Simulation summary

CH2CHCCH adsorbed on Mo(110) by optB88-vdW//rev-vdW-DF2 (remark: the same calculation in rev-vdW-DF2 missed its lab check on binding energies) -> harmonic Gibbs free energy of adsorption at 10 Pa and 200 °C -3.21 eV, harmonic Gibbs free energy of adsorption at 10 Pa and 300 °C -2.91 eV, harmonic Gibbs free energy of adsorption at 10 Pa and 400 °C -2.60 eV
RhCl(CO)$_{2}$ on Rh(211) by r2SCAN+rVV10//rev-vdW-DF2 (remark: the same calculation in rev-vdW-DF2 missed its lab check on binding energies; some starts fell apart, so it may be short-lived; the slab's lower magnetic state isn't used) -> harmonic Gibbs free energy of adsorption at 10 Pa and 200 °C -3.58 eV, harmonic Gibbs free energy of adsorption at 10 Pa and 300 °C -3.31 eV, harmonic Gibbs free energy of adsorption at 10 Pa and 400 °C -3.04 eV
adsorbed Mo[N(CH$_{3}$)$_{2}$]4 on the silicon-terminated (110) surface of Mo$_{3}$Si by r2SCAN+rVV10//rev-vdW-DF2 (remark: the same calculation in rev-vdW-DF2 missed its lab check on binding energies; an adsorbed state has a lower form, perhaps behind a barrier) -> harmonic Gibbs free energy of adsorption at 10 Pa and 200 °C 0.02 eV, harmonic Gibbs free energy of adsorption at 10 Pa and 300 °C 0.30 eV, harmonic Gibbs free energy of adsorption at 10 Pa and 400 °C 0.57 eV
cyclic surface species [C(CH$_{2}$CH$_{3}$)(SiCl$_{3}$)CHCHCHCH] on the Si termination of NiSi$_{2}$(111) by r2SCAN+rVV10//rev-vdW-DF2 (remark: the same calculation in rev-vdW-DF2 missed its lab check on binding energies) -> harmonic Gibbs free energy of adsorption at 10 Pa and 200 °C 0.43 eV, harmonic Gibbs free energy of adsorption at 10 Pa and 300 °C 0.74 eV, harmonic Gibbs free energy of adsorption at 10 Pa and 400 °C 1.05 eV